DFT results

r²SCAN molecular dynamics gives the recoil ejection of Ga from the surface of adsorbate-free amorphous InGaZnO4 (Ga atom 1.28 Å below the topmost atom, with 4 Ga-O bonds to the surface, 14.85 eV recoil along the outward surface normal, 1.16 nm² cell, 0 K, single trajectory) (remark: a learned potential made the glass) a rise of the Ga (at 8.45 fs) of 0.53 Å, a rise of the Ga (at 17.68 fs) of 1.07 Å, a rise of the Ga (at 26.18 fs) of 1.51 Å, a rise of the Ga (at 37.6 fs) of 2.04 Å, a rise of the Ga (at 50.47 fs) of 2.58 Å and a rise of the Ga (at 62.11 fs) of 3.02 Å.